amorphous SiO2 with 4.1 OH per nm², isopropoxodimethylaluminium adsorbed, 1.45 nm² cell, gas at 10 Pa
functional: transition-state theory on ωB97M-V//r2SCAN+rVV10
remark: not checked against measurements; one patch of a glass that a learned potential made; the reference surface relaxed to a lower form; the slab has a lower form
log10 of the equilibrium fractional coverage by the intact molecule, ignoring reactions (250 °C): -0.3

a-Al₂O₃ (7.2 OH/nm²), MoF6 adsorbed on a full inhibitor layer of ethanol (bound by EtOH + OH* → C2H5O* + H2O; 5.4 per nm²), less one molecule per cell,, at a gas pressure of 10 Pa, in a 1.11 nm² simulation cell
functional: transition-state theory on rev-vdW-DF2//r2SCAN+rVV10
remark: not checked against measurements; one patch of a glass that a learned potential made; the slab has a lower form; with estimated vibrations
log10 of the equilibrium fractional coverage by the intact molecule, ignoring reactions (400 °C): -9.5

pristine W(110), (cyclopentadienyl)tris(dimethylamido)hafnium adsorbed on a full inhibitor layer of trichloro(propyl)silane (bound by Si(nPr)Cl3 → SiC3H7* + 3 Cl*; 1.3 per nm²), less one molecule per cell,, at a gas pressure of 10 Pa, in a 1.48 nm² simulation cell
functional: transition-state theory on optB88-vdW//r2SCAN+rVV10
remark: not checked against measurements; the inhibitors move aside, over an unknown barrier; with estimated vibrations
log10 of the equilibrium fractional coverage by the intact molecule, ignoring reactions (250 °C): 0.0

bare Ru(0001), (1-ethyl-1,4-cyclohexadiene)(ethylbenzene)ruthenium adsorbed on a full inhibitor layer of trimethoxy(propyl)silane (bound by Si(nPr)(OMe)3 → SiC6H15O3* + ½ H2; 1.9 per nm²), less one molecule per cell,, 1.57 nm² cell, gas at 10 Pa
functional: transition-state theory on rev-vdW-DF2//r2SCAN+rVV10
remark: not checked against measurements; with estimated vibrations
log10 of the equilibrium fractional coverage by the intact molecule, ignoring reactions (250 °C): -0.7

amorphous HfO2 with 6.7 OH per nm², tricarbonyl(trimethylenemethane)ruthenium adsorbed on a full inhibitor layer of butanethiol (bound by BuSH + OH* → C4H9S* + H2O; 3.3 per nm²), 1.19 nm² cell, gas at 10 Pa
functional: transition-state theory on HSE06-D3(BJ)//r2SCAN+rVV10
remark: not checked against measurements; one patch of a glass that a learned potential made; with estimated vibrations
log10 of the equilibrium fractional coverage by the intact molecule, ignoring reactions (250 °C): -7.7

non-crystalline Si₃N₄ with 4.3 surface NH₂ and 4.3 surface NH per square nanometer, butyltrihydroxysilane adsorbed, at a gas pressure of 10 Pa, in a 1.16 nm² simulation cell
functional: transition-state theory on HSE06-D3(BJ)//r2SCAN+rVV10
remark: not checked against measurements; one patch of a glass that a learned potential made; the slab has a lower form
log10 of the equilibrium fractional coverage by the intact molecule, ignoring reactions (250 °C): -2.0

pristine Mo(110), MoCl5 adsorbed on a full inhibitor layer of CF3COOH (bound by CF3COOH → C2OF3* + O* + ½ H2; 3.9 per nm²), at a gas pressure of 10 Pa, in a 1.54 nm² simulation cell
functional: transition-state theory on r2SCAN+rVV10
remark: not checked against measurements; with estimated vibrations
log10 of the equilibrium fractional coverage by the intact molecule, ignoring reactions (400 °C): -8.5

pristine Cu(111), benzenethiol adsorbed, at a gas pressure of 10 Pa, in a 0.88 nm² simulation cell
functional: transition-state theory on r2SCAN+rVV10
log10 of the equilibrium fractional coverage by the intact molecule, ignoring reactions (250 °C): -2.5

TiN(100) (clean surface), bis(ethylbenzene)molybdenum adsorbed on a full inhibitor layer of 3-hexyne (bound by hexyne → C6H9* + ½ H2; 2.8 per nm²), at a gas pressure of 10 Pa, in a 1.78 nm² simulation cell
functional: transition-state theory on optB88-vdW//r2SCAN+rVV10
remark: not checked against measurements; a structure isn't fully relaxed; its electronic state is in doubt; with estimated vibrations
log10 of the equilibrium fractional coverage by the intact molecule, ignoring reactions (250 °C): -5.5